First-principles data

initially bare Si0.5Ge0.5(100), with buckled dimers (p(2×2)), after adsorbing 8.2 F per nm², removal of one surface atom as GeF4(g), 1.23 nm² surface cell
functional: r2SCAN+rVV10
remark: not checked against measurements; a rebuilt layer, which a real surface needn't reach; an upper bound; one random arrangement of the alloy
E_removal (easiest site found, any ligands from the surface): 6.18 eV

initially bare α-quartz SiO2(0001), closed by siloxane bridges, after replacing 3.5 O per nm² by 2 Cl each, removal of one surface atom as SiCl4(g), 1.44 nm² cell
functional: RPBE//r2SCAN+rVV10
remark: not checked against measurements; a rebuilt layer, which a real surface needn't reach; an upper bound
E_removal (easiest site found, any ligands from the surface): 2.86 eV

Al(100) surface carrying 0.8 adsorbed hydrogen atoms per nm², with no termination before adsorption, removal of one surface atom as Al(g), 1.27 nm² surface cell
functional: RPBE//r2SCAN+rVV10
remark: not checked against measurements; an upper bound
E_removal (easiest site found, any ligands from the surface): 3.54 eV

α-Al2O3(0001) (initially bare) at a coverage of 5.1 HCl/nm², removal of one surface atom as H2O(g), 1.37 nm² surface cell
functional: r2SCAN+rVV10
remark: not checked against measurements; an upper bound
E_removal (easiest site found, any ligands from the surface): 2.70 eV

rearranged form of amorphous Si3N4 with F and NH, after replacing 5.2 N per nm² by 3 F each, removal of one surface atom as SiF4(g), 1.16 nm² surface cell
functional: r2SCAN+rVV10
remark: not checked against measurements; a rebuilt layer, which a real surface needn't reach; an upper bound; one patch of a glass that a learned potential made
E_removal (easiest site found, any ligands from the surface): 0.70 eV

Si(100)-(2×1) surface with every dimer terminated by one H per atom, loaded with 0.8 HF/nm², removal of one surface atom as SiHF(g), 1.18 nm² surface cell
functional: r2SCAN+rVV10
remark: not checked against measurements; a rebuilt layer, which a real surface needn't reach; an upper bound
E_removal (easiest site found, any ligands from the surface): 4.32 eV

Ir(111) surface carrying 1.3 adsorbed hydrogen atoms per nm², with no termination before adsorption, removal of one surface atom as IrH(g), 0.76 nm² surface cell
functional: rev-vdW-DF2//r2SCAN+rVV10
remark: not checked against measurements; an upper bound
E_removal (easiest site found, any ligands from the surface): 8.68 eV

initially bare Ru(0001), after adsorbing 1.3 N per nm², removal of one surface atom as Ru(g), 0.76 nm² cell
functional: RPBE//r2SCAN+rVV10
remark: not checked against measurements; an upper bound
E_removal (easiest site found, any ligands from the surface): 7.78 eV

Cu(111) surface carrying 18.2 adsorbed fluorine atoms per nm², with no termination before adsorption, removal of one surface atom as CuF(g), 0.66 nm² surface cell
functional: RPBE//r2SCAN+rVV10
remark: not checked against measurements; a rebuilt layer, which a real surface needn't reach; an upper bound
E_removal (easiest site found, any ligands from the surface): 1.70 eV

fluorinated HfO2(-111) (monoclinic, rearranged, with F) following O → 2 F substitution at 0.8 sites/nm², removal of one surface atom as HfF4(g), 1.31 nm² surface cell
functional: RPBE//r2SCAN+rVV10
remark: not checked against measurements; a rebuilt layer, which a real surface needn't reach; an upper bound
E_removal (easiest site found, any ligands from the surface): 1.17 eV

initially bare InP(110), after adsorbing 4.1 Cl per nm², removal of one surface atom as InCl(g), 1.47 nm² cell
functional: RPBE//r2SCAN+rVV10
remark: not checked against measurements; a rebuilt layer, which a real surface needn't reach; an upper bound
E_removal (easiest site found, any ligands from the surface): 1.44 eV

Mo(110) surface carrying 28.6 adsorbed fluorine atoms per nm², with no termination before adsorption, removal of one surface atom as MoF4(g), 0.84 nm² surface cell
functional: r2SCAN+rVV10
remark: not checked against measurements; a rebuilt layer, which a real surface needn't reach; an upper bound
E_removal (easiest site found, any ligands from the surface): 2.79 eV

Br adsorbed on clean NiAl(110), coverage 4.3 nm⁻², removal of one surface atom as AlBr3(g), 0.92 nm² surface cell
functional: rev-vdW-DF2//r2SCAN+rVV10
remark: not checked against measurements; an upper bound
E_removal (easiest site found, any ligands from the surface): 3.17 eV

initially bare Ge(100), with buckled dimers (p(2×2)), after adsorbing 4.7 Cl per nm², removal of one surface atom as GeCl(g), 1.28 nm² cell
functional: r2SCAN+rVV10
remark: not checked against measurements; an upper bound
E_removal (easiest site found, any ligands from the surface): 4.67 eV

reconstructed, F-bearing fluorinated wurtzite ZnO(10-10) surface with 3.0 HF/nm² adsorbed, removal of one surface atom as H2O(g), 1.34 nm² surface cell
functional: rev-vdW-DF2//r2SCAN+rVV10
remark: not checked against measurements; a rebuilt layer, which a real surface needn't reach; an upper bound
E_removal (easiest site found, any ligands from the surface): 2.00 eV

N adsorbed on clean RuAl(110), coverage 1.0 nm⁻², removal of one surface atom as Ru(g), 1.00 nm² surface cell
functional: r2SCAN+rVV10
remark: not checked against measurements; an upper bound; r2SCAN+rVV10's magnetism here may be an artefact
E_removal (easiest site found, any ligands from the surface): 8.21 eV

MoS2 (monolayer) after 1:2 replacement of sulfur by oxygen (2.9 S nm⁻² replaced), removal of one surface atom as SO2(g), 1.40 nm² surface cell
functional: r2SCAN+rVV10
remark: not checked against measurements; a rebuilt layer, which a real surface needn't reach; an upper bound; this coverage is unstable against its neighbours, or a lower structure was missed
E_removal (easiest site found, any ligands from the surface): 0.04 eV

rearranged, fluorinated (-111) surface of monoclinic ZrO2 with fluorine on it, after adsorbing 6.0 molecules of HF per square nanometer, removal of one surface atom as H2O(g), 1.33 nm² surface cell
functional: HSE06//r2SCAN+rVV10
remark: not checked against measurements; a rebuilt layer, which a real surface needn't reach; an upper bound
E_removal (easiest site found, any ligands from the surface): 1.35 eV

initially bare W(110), after adsorbing 14.2 O per nm², removal of one surface atom as WO2(g), 0.85 nm² cell
functional: rev-vdW-DF2//r2SCAN+rVV10
remark: not checked against measurements; an upper bound
E_removal (easiest site found, any ligands from the surface): 9.06 eV

AlN(10-10), with one F on each top Al and one H on each top N, after adsorbing 8.6 HF per nm², removal of one surface atom as NH3(g), 0.93 nm² surface cell
functional: RPBE//r2SCAN+rVV10
remark: not checked against measurements; a rebuilt layer, which a real surface needn't reach; an upper bound
E_removal (easiest site found, any ligands from the surface): 1.25 eV

TiN(111), with a full layer of O in the places of the next N, after adsorbing 12.9 F per nm², removal of one surface atom as TiF4(g), 0.93 nm² surface cell
functional: rev-vdW-DF2//r2SCAN+rVV10
remark: not checked against measurements; a rebuilt layer, which a real surface needn't reach; an upper bound
E_removal (easiest site found, any ligands from the surface): 1.61 eV

Pt(111) surface carrying 7.5 adsorbed chlorine atoms per nm², with no termination before adsorption, removal of one surface atom as PtCl2(g), 0.80 nm² surface cell
functional: r2SCAN+rVV10
remark: not checked against measurements; an upper bound
E_removal (easiest site found, any ligands from the surface): 4.04 eV